Calculated properties

At the RPBE//rev-vdW-DF2 level, the reaction Ru(chd)* → Ru* + chd* on Ru(10-11) (chd: 1,3-cyclohexadiene) (remark: this method puts whole depositions too far uphill) shows a ΔE of reaction with adsorbates at infinite separation of 0.17 eV.
According to DFT (PBEsol), monoclinic P21/c Hf<sub>0.5</sub>Zr<sub>0.5</sub>O<sub>2</sub> doped with 6.25% Ce on the cation sites (clamped to the polar phase's (001) plane at +3% biaxial strain, in its own lowest orientation, one quasi-random Hf15Zr15Ce2O64 cell) (remark: not checked against measurements) has a ⟨ε^S⟩, static relative permittivity of 20.7, a strain-clamped static permittivity along the film normal, with both the long axis and the twofold axis in the plane of the film of 22.9, an ε<sub>∞</sub> (mean) of 5.26, a lowest principal low-frequency permittivity at constant strain, electronic plus ionic of 17.8, a middle principal static relative permittivity at fixed strain of 21.4 and a largest principal static relative permittivity ε^S of 22.9.
According to LAK on r2SCAN geometries, an O atom (bonded to 1 In and 2 Ga; 3.87 Å from the defect) at an O vacancy holding one H (charge +1; as H on metal; the missing O was bonded to 1 In and 2 Ga; nearest metals Ga at 1.8 Å, Ga at 2.0 Å, In at 2.5 Å, In at 3.2 Å and Zn at 3.2 Å) in a-InGaZnO<sub>4</sub> obtained at a quenching rate of 270 K ps⁻¹ (remark: such values missed their lab check; a learned potential made the glass; includes a lasting rearrangement of the glass) has a ¹⁷O quadrupole coupling constant (C_Q) of 5.99 MHz.
According to r2SCAN molecular dynamics, the recoil ejection of SiH from the surface of Si(110), with one H on each top Si atom (kick along the outward normal to the group SiH as a whole, which has 3 Si-Si bonds to the surface and whose Si lies 1.22 Å below the highest atom, 1.25 nm² cell at 0 K, one trajectory after a recoil of 10.53 eV) has a normal translational energy of SiH at t = 6.55 fs of 9.54 eV, a normal translational energy of SiH at t = 13.41 fs of 7.55 eV, a normal translational energy of SiH at t = 21.27 fs of 5.39 eV, a normal translational energy of SiH at t = 29.22 fs of 3.78 eV, a normal translational energy of SiH at t = 42.22 fs of 2.10 eV and a normal translational energy of SiH at t = 55.64 fs of 1.27 eV.
According to hybrid DFT (HSE06), Ni2SnP (space group Pnma) (r2SCAN structure, axes b < c < a) has a specific Sharvin conductance, (001) plane of 0.345 ×10¹⁵ S/m², a specific Sharvin conductance, (100) plane of 0.397 ×10¹⁵ S/m², a specific Sharvin conductance, (010) plane of 0.614 ×10¹⁵ S/m², a specific Sharvin conductance, (110) plane of 0.624 ×10¹⁵ S/m², a specific Sharvin conductance, (101) plane of 0.358 ×10¹⁵ S/m² and a specific Sharvin conductance, (011) plane of 0.572 ×10¹⁵ S/m².
At the r2SCAN+rVV10//rev-vdW-DF2 level, the reaction PF2O* → PFO* + F* on Rh(211) (remark: not checked against measurements; the slab's lower magnetic state isn't used) shows a ΔE of reaction with adsorbates at infinite separation of -0.10 eV.
According to DFT (PBEsol), interstitial Zn in β-Si3N4 (space group P63/m) (charge +2) (remark: rough, as an atom is too loosely held to be harmonic) has an on-site force constant of Zn along the softest direction of 1.3 eV/Å², a middle eigenvalue of the on-site force-constant matrix of Zn of 7.0 eV/Å² and an on-site IFC of Zn (stiffest axis) of 7.0 eV/Å².
According to DFT (r2SCAN), the layered hexagonal polymorph of GaN (kept unbuckled) with scandium on 41.7% of all metal sites (those of one basal plane filled before the adjacent plane is started) (stress-free, Ga28Sc20N48 cell) (remark: not checked against measurements) has an energy relative to the wurtzite phase of 160.5 meV per formula unit.
According to r2SCAN-D4//ωB97X-D3(BJ), the gas-phase dissociative ionization e⁻ + MgH(OEt) → MgH + OEt⁺ (rearranged) + 2 e⁻ (remark: not checked against measurements) has a thermochemical threshold at 0 K of 10.29 eV.
At the r2SCAN+rVV10 level, a surface W atom (bonded to 10 W, and to 2 C of the adsorbate; 0.1 Å above the adsorbate-free surface's top heavy atom) beside intact adsorbed 1,3-dimethylimidazol-2-ylidene on bare (110)-oriented tungsten surface (coverage 0.88 per nm²) shows a W-W bond length (min) of 2.73 Å, a length of the longest tungsten–tungsten bond of 3.21 Å and an interatomic distance of the W-C bond (substrate to adsorbate) of 2.36 Å.
At the DFT (r2SCAN) level, B on Si's site next to a vacancy of O in α-quartz SiO2 (space group P3221) (net spin 1 μB at charge 0 and 0 μB at charge -1) (remark: the pair isn't bound at some charges; one vibration describes it poorly; such values missed their lab check) shows a S (q = 0, from the q = -1 geometry) of 120, an effective vibrational energy ħΩ of the charge 0 state along the 0/-1 configuration coordinate of 22 meV, a S (q = -1, from the q = 0 geometry) of 47, an effective vibrational energy ħΩ of the charge -1 state along the 0/-1 configuration coordinate of 30 meV and an emission bandwidth at 0 K for hole capture by a center of charge -1 of 0.62 eV.
At the DFT (r2SCAN) level, fcc Cu Σ5 (001) twist grain boundary containing In (one solute atom per 0.64 nm²) (remark: only its sign was checked against measurements) shows a solute-induced change in the work of separation per solute atom in the Rice-Wang model, lowest-energy site on either fracture surface (negative = embrittling) of -0.57 eV and a solute-induced change in work of separation, with the solute at its most stable site on either fracture surface of -0.14 J m⁻².
At the hybrid DFT (HSE06) level, MgAg<sub>2</sub>In (space group Fm-3m, #225) (remark: not checked against measurements; the lattice has imaginary phonons at 295 K in one or more functionals) shows a specific Sharvin conductance, (001) plane of 0.611 ×10¹⁵ S/m², a specific Sharvin conductance, (110) plane of 0.605 ×10¹⁵ S/m², a specific Sharvin conductance, (111) plane of 0.631 ×10¹⁵ S/m² and an average Sharvin conductance per unit area over all plane orientations of 0.615 ×10¹⁵ S/m².
At the r2SCAN+rVV10//rev-vdW-DF2 level, SiH3SiH2 adsorbed on Si-terminated tetragonal MoSi2(112) (remark: the same calculation in rev-vdW-DF2 missed its lab check) shows a formation energy referenced to gas-phase SiH<sub>4</sub> and H<sub>2</sub> of -0.96 eV.
At the RPBE-D3//r2SCAN+rVV10 level, AlCl3 adsorbed on bare InAs(110) (coverage 0.64 per nm², intact) (remark: the same calculation in r2SCAN+rVV10 missed its lab check; counts from the monomer, though the vapour can be largely dimers) shows a binding energy to the surface (negative if bound) of -1.81 eV.
At the hybrid DFT (HSE06) level, amorphous indium gallium zinc oxide (In:Ga:Zn = 3:2:1 in atomic ratio) with interstitial hydrogen (mean over samples) (remark: a learned potential made the glass; not checked against measurements; the RPA puts such levels lower in energy) shows a (+1/-1) transition level below the conduction band minimum (most stable site for each charge state, hydride only for charge -1) of -0.97 eV.
According to PBE0-D3(BJ), the gas-phase reaction GeMe3(OMe) → GeHMe3 + HCHO (remark: not checked against measurements) has a 298 K reaction enthalpy of 134.0 kJ mol⁻¹ and an entropy of reaction at 298 K and 1 bar of 143 J/(mol K).
According to harmonic transition-state theory on optB88-vdW//rev-vdW-DF2, the reaction SiHCl2* → SiHCl* + Cl* on Co/Si-terminated CoSi(100) (remark: the same calculation in rev-vdW-DF2 missed its lab check on barriers) has a log10(k<sub>f</sub>/s⁻¹) at 200 °C of 10.6, a log10(k<sub>f</sub>/s⁻¹) at 300 °C of 11.0, a log10(k<sub>f</sub>/s⁻¹) at 400 °C of 11.3 and a log10(k<sub>rev</sub>/s⁻¹) at 300 °C, per site at unit coverages of 11.8.
At the rev-vdW-DF2 level, NiCp adsorbed on Al/Ni-terminated NiAl(110) shows a q<sub>Bader</sub>(ads) of -0.62 e, a Δφ on adsorption at 0.94 nm² per adsorbate of -0.50 eV and a highest unscaled harmonic adsorbate frequency ω<sub>max</sub> of 3152 cm^-1.
At the transition-state theory on optB88-vdW//r2SCAN+rVV10 level, the reaction BuPO3H2 → PC4H10O3* + H* (BuPO3H2 = butylphosphonic acid) on a-HfO<sub>2</sub> with a surface OH coverage of 6.7 per nm² (1.19 nm² cell, gas at 10 Pa) (remark: r2SCAN+rVV10 missed its lab check on sticking probabilities; no saddle was found; one patch of a glass that a learned potential made; the product can fall back, so it assumes a further step that takes 1 s) shows a base-10 logarithm of the per-site net rate in s⁻¹ at 150 °C, assuming no competing reactions of 4.3, a base-10 logarithm of the per-site net rate in s⁻¹ at 250 °C, assuming no competing reactions of 4.1, a base-10 logarithm of the per-site net rate in s⁻¹ at 350 °C, assuming no competing reactions of 1.0 and a base-10 logarithm of the per-site net rate in s⁻¹ at 450 °C, assuming no competing reactions of -1.6.
According to DFT (r2SCAN), boron at the coherent heterophase boundary joining the (111) plane of rhodium to the (0001) plane of ruthenium (most stable site, one solute atom per 0.75 nm², matched at 1:1 surface cells, rotated by 0°, Ru strained by -0.6% and -0.6%) (remark: an idealized interface, with no sites tried inside the Ru) has a solute-to-nearest-Rh distance for the B solute of 2.02 Å, a Bader charge on the B solute atom of 0.28 e and a Voronoi cell volume of the B solute of 8.4 Å³.
At the harmonic transition-state theory on RPBE//rev-vdW-DF2 level, SiCl<sub>3</sub>CH<sub>3</sub>* → SiCl<sub>2</sub>CH<sub>3</sub>* + Cl* on the Si-terminated C54-TiSi<sub>2</sub>(111) surface shows a log10(k<sub>rev</sub>/s⁻¹) at 300 °C, per site at unit coverages of 3.8 and a log10 of the reactive sticking coefficient at 300 °C of -15.2.
According to r2SCAN+rVV10, a C dangling bond (backed by three Si) near the interface of SiO2 on the polar faces of 4H-SiC (0.8 Å into the 4H-SiC from interface 2, the C face, (000-1), of 4H-SiC against SiO2, total charge 0, reaction: C• + H2O → C-OH + H) (remark: one path at one site in one model; the released atom ends up bonded, not free; an end point may not be fully relaxed; the path dips below its start; not checked against measurements) has a relative energy of the initial state (zero: separated neutral dangling bond and H<sub>2</sub>O gas molecule) of -0.51 eV.
According to r2SCAN-D4//ωB97X-D3(BJ), H⁻ formation from gaseous P(O)H by electron-induced ion-pair dissociation, leaving PO⁺ (remark: not checked against measurements) has a thermochemical threshold at 0 K of 10.62 eV.
At the transition-state theory on rev-vdW-DF2//r2SCAN+rVV10 level, tricarbonyl(trimethylenemethane)ruthenium adsorbed on a full inhibitor layer of (dimethylamino)trimethylsilane (bound by SiMe3(NMe2) → SiC5H14N* + ½ H2; 2.0 per nm²) on Co (0001), bare (1.47 nm² cell, gas at 10 Pa) (remark: not checked against measurements; it binds more strongly between the inhibitors; rates may be too high at low temperature; with estimated vibrations) shows a common logarithm of the fraction of sites occupied by the intact molecule at equilibrium at 250 °C, disregarding reactions of -9.0.
According to PBEsol ΔSCF on r2SCAN geometries, a pair made of substitutional Al and substitutional N (Al<sub>Ge</sub>–N<sub>Ge</sub>) in diamond-cubic germanium (at the measured lattice, charge -2, atom: Ge with 1 N at 1.91 Å and 3 Ge at 2.44 to 2.55 Å, 1.9 Å from the defect) (remark: such values missed their lab check; one k-point can split like atoms by about 0.3 eV) has a binding-energy shift of the Ge 2p photoemission peak from its position in the defect-free material of 0.03 eV.
At the HSE06 on r2SCAN geometries level, an O atom (bonded to 1 In and 2 Ga at 1.82 to 2.26 Å) in a-InGaZnO (In:Ga:Zn = 1:2:1) (defect-free, quenched sample 1) (remark: such values missed their lab check; a learned potential made the glass) shows a ¹⁷O quadrupole coupling constant (C_Q) of 5.85 MHz.
At the rev-vdW-DF2//r2SCAN+rVV10 level, the reaction HfCl4 → HfCl3* + Cl* on a-Al<sub>2</sub>O<sub>3</sub> with a surface OH coverage of 7.2 per nm² (1.11 nm² cell) (remark: r2SCAN+rVV10 missed its lab check on barriers; includes a surface proton's move; one patch of a glass that a learned potential made; other bonds change too; the slab has a lower form) shows an activation barrier from the adsorbed state of 0.12 eV.
At the hybrid DFT (HSE06) level, Ga incorporated on the Ti sublattice (Ga<sub>Ti</sub>) in PZT 50/50 (Pb<sub>2</sub>ZrTiO<sub>6</sub>) (space group R3m, #160) (remark: this charge state isn't settled) shows a nearest-neighbour distance d<sub>NN</sub> of Ga (neighbour: O), charge +3 of 1.89 Å, an off-centre displacement of the Ga atom at charge +3 of 0.33 Å, a nearest-neighbour distance d<sub>NN</sub> of Ga (neighbour: O), charge -1 of 1.96 Å and an off-centre displacement of the Ga atom at charge -1 of 0.05 Å.
At the r2SCAN+rVV10//rev-vdW-DF2 level, the reaction Ta(cyclo[CCHCHCHCH])* → Ta* + cyclo[CCHCHCHCH]* on Si-terminated TaSi2(10-12) (remark: this method puts whole depositions too far uphill) shows a ΔE of reaction with adsorbates at infinite separation of 2.14 eV.
At the r2SCAN+rVV10 level, SiHCl<sub>3</sub> on NH-terminated TiN(111), with 1 ML NH in the next-layer N sites (coverage 1.08 per nm², intact) (remark: an idealized termination) shows an energy cost of deforming the surface to its adsorbed geometry of 0.00 eV, an adsorbate strain energy (distortion/interaction analysis) of 0.00 eV, an interaction energy between the distorted adsorbate and distorted surface of -0.39 eV, an E<sub>ads</sub>,nl (nonlocal dispersion part of the adsorption energy) of -0.31 eV, a ΔZPE of adsorption of 0.01 eV and a highest harmonic ν̃ of the adsorbate of 2297 cm^-1.
According to DFT (r2SCAN), H-decorated In vacancy near the interface of amorphous HfO<sub>2</sub> on amorphous In<sub>2</sub>O<sub>3</sub> (3.0 Å into the amorphous In2O3 from interface 1) (remark: one site in one model; includes a wider rearrangement of the stack; not checked against measurements) has an energy required to remove the H atom to a free atom, with the Fermi level at the CBM of amorphous In<sub>2</sub>O<sub>3</sub> of 6.35 eV.